formula  method  remark  result
P-4m2 AlGaAs2(001) [zincblende (100)] on C2/m Al2O3(100)  r2SCAN+rVV10 with HSE06 band edges  -  valence offset (film less substrate) 3.56 eV; conduction offset (film less substrate) -1.33 eV
film of HfO2(001) (P4_2/nmc) on AgCuS(010) (Cmcm)  r2SCAN+rVV10 with HSE06 band edges  -  valence offset (film less substrate) -3.10 eV; conduction offset (film less substrate) 2.07 eV
film of SnSe(010) (Cmcm) on ScAlN2(010) (Pmc2_1) [wurtzite (10-10)]  r2SCAN+rVV10 with HSE06 band edges  -  valence offset (film less substrate) 1.61 eV; conduction offset (film less substrate) -2.11 eV
film of CdZnTe2(112) (P-4m2) [zincblende (110)] on ZrS3(001) (P2_1/m)  r2SCAN+rVV10 with HSE06 band edges  -  valence offset (film less substrate) 1.27 eV; conduction offset (film less substrate) 0.83 eV
film of NiSi3P4(100) (I-42m) on SnO(001) (P4/nmm)  r2SCAN+rVV10 with HSE06 band edges  -  valence offset (film less substrate) -0.46 eV; conduction offset (film less substrate) 0.22 eV
film of MnTe(10-12) (P6_3/mmc) on AlF3(0001) (R-3c)  r2SCAN+rVV10 with HSE06 band edges  -  valence offset (film less substrate) 7.80 eV; conduction offset (film less substrate) -1.88 eV
film of ZnSnSb2(110) (I-42d) on SiC(110) (F-43m)  r2SCAN+rVV10 with HSE06 band edges  -  valence offset (film less substrate) 1.90 eV; conduction offset (film less substrate) 0.04 eV
film of SnO2(100) (P4_2/mnm) on MoTe2(0001) (P6_3/mmc)  r2SCAN+rVV10 with HSE06 band edges  -  valence offset (film less substrate) -3.33 eV; conduction offset (film less substrate) -1.69 eV
film of TiS3(001) (P2_1/m) on SrCl2(110) (Fm-3m)  r2SCAN+rVV10 with HSE06 band edges  -  valence offset (film less substrate) 1.24 eV; conduction offset (film less substrate) -4.32 eV
I-42d CuInSe2(101) on I-42d MgGeAs2(101), fit 2  r2SCAN+rVV10  this method missed its lab check  valence offset (film less substrate) -0.10 eV; conduction offset (film less substrate) -1.31 eV
film of SrNiF6(11-20) (R-3m) on MoSe2(0001) (P6_3/mmc)  r2SCAN+rVV10 with HSE06 band edges  -  valence offset (film less substrate) -3.13 eV; conduction offset (film less substrate) -0.70 eV
film of Sr2ZnN2(001) (I4/mmm) on HfSe2(0001) (P-3m1)  r2SCAN+rVV10 with HSE06 band edges  -  valence offset (film less substrate) 0.35 eV; conduction offset (film less substrate) 0.97 eV
P21/c Pb2O3(100) on Cmce P(010)  r2SCAN+rVV10 with HSE06 band edges  -  valence offset (film less substrate) -1.46 eV; conduction offset (film less substrate) 0.14 eV
film of ZnSiAs2(110) (I-42d) on AlGaAs2(100) (P-4m2) [zincblende (110)]  r2SCAN+rVV10 with dielectric-dependent hybrid r2SCAN band edges  not checked against measurements  valence offset (film less substrate) 0.18 eV; conduction offset (film less substrate) 0.10 eV
film of Al2O3(01-12) (R-3c) on ZnF2(100) (P4_2/mnm)  r2SCAN+rVV10 with HSE06 band edges  -  valence offset (film less substrate) 1.03 eV; conduction offset (film less substrate) 3.07 eV
film of CaSO4(010) (Cmcm) on LuN(100) (Fm-3m)  r2SCAN+rVV10 with HSE06 band edges  -  valence offset (film less substrate) -5.07 eV; conduction offset (film less substrate) 2.09 eV
film of BiPO4(0001) (P3_121) on BN(0001) (P6_3/mmc)  r2SCAN+rVV10 with HSE06 band edges  -  valence offset (film less substrate) -1.30 eV
Pbca HfO2(010) on P-3m1 SrZn2As2(0001)  r2SCAN+rVV10 with HSE06 band edges  -  valence offset (film less substrate) -3.85 eV; conduction offset (film less substrate) 1.08 eV
film of CdSe(100) (F-43m) on InGaAs2(001) (P-4m2) [zincblende (100)], fit 4  HSE  not checked against measurements  valence offset (film less substrate) -0.69 eV; conduction offset (film less substrate) 0.11 eV
film of HfSiO4(101) (I4_1/amd) on RuTe2(110) (Pa-3)  r2SCAN+rVV10 with HSE06 band edges  -  valence offset (film less substrate) -2.56 eV; conduction offset (film less substrate) 4.03 eV
film of Zn3P2(101) (P4_2/nmc) on GaGeTe(0001) (R-3m)  r2SCAN+rVV10 with HSE06 band edges  -  valence offset (film less substrate) 0.52 eV; conduction offset (film less substrate) 0.89 eV
film of RbIO3(11-20) (R3m) on BiAlO3(11-20) (R3c)  r2SCAN+rVV10 with HSE06 band edges  -  valence offset (film less substrate) -0.40 eV
film of P2O5(100) (Pnma) on MgWO4(110) (P2/c)  r2SCAN+rVV10 with HSE06 band edges  -  valence offset (film less substrate) -2.95 eV; conduction offset (film less substrate) -0.16 eV
film of GaN(111)A (F-43m) on BP(111)B (F-43m), fit 3  r2SCAN+rVV10 with dielectric-dependent hybrid r2SCAN band edges  not checked against measurements  valence offset (film less substrate) -1.97 eV; conduction offset (film less substrate) -0.48 eV